BaAgAs (P63/mmc), (11-20) surface, t_film = 9.0 Å by r²SCAN → computed smallest direct gap 0.691 eV
Mo2S3Se (P3m1) by PBE+D3(BJ) → lattice constant a 3.180 Å, lattice constant c 12.24 Å
Si2CGe (P3m1), (11-20) surface, t_film = 8.6 Å by GGA-PBE (remark: doubtful: it includes the strain energy of another functional's geometry) → surface energy 0.21 J/m2
IrCu6Al (P4/mmm) by GGA-PBE → lattice constant a 3.743 Å, lattice constant c 7.174 Å
ScInN2 (P3m1) by GGA-PBEsol → lattice constant a 3.533 Å, lattice constant c 5.459 Å, density 5.283 g/cm³, mean distance to the nearest neighbour 2.108 Å, shortest distance between two atoms 2.090 Å
beta-gallium(II) sulfide (P63/mmc), 2D form, layer count 2 by LDA → electron affinity 4.22 eV
Ta2W3 (Fmmm) by GGA-PBEsol → energy of formation -0.05 eV/atom
HfNbC2 (P4/mmm), (110) surface, t_film = 4.5 Å by r²SCAN → surface energy 1.82 J/m2
SiGe3O8 (P-4m2) by rigid-ion Morse (force field) (remark: doubtful: the cell and its end members may not have kept one structure) → energy of mixing from SiO2 and GeO2 in the Fd-3m structure 7.211 meV/atom
NiRu (R-3m), (11-20) surface, t_film = 5.2 Å by GGA-PBE → density of states within about 0.2 eV of the Fermi level 2.160 states/eV per atom
TaNbP2 (Pmm2) by GGA-PBEsol → computed band gap 0.00 eV
PbSrTi2O6 (P4mm), Bi replacing Sr (Bi(Sr)), 1 in every 4 substituted by PET-OMat-S (machine-learned potential) → substitution energy 4.30 eV
zinc-blende indium(III) arsenide by GGA-PBE → computed band gap 0.00 eV; vs observed: band gap = 0.35 eV (300 K)
M'-yttrium tantalate, (010) surface, t_film = 5.4 Å by GGA-PBE → ionization energy 7.53 eV
CuTiGe (Cmcm), (100) surface, t_film = 7.5 Å by GGA-PBEsol → work function 3.92 eV
Ba5P4 (Pnma), (001) surface, 8.4 Å film by CHGNet 0.3.0+D3(BJ) (machine-learned potential) (remark: doubtful) → surface energy 0.27 J/m2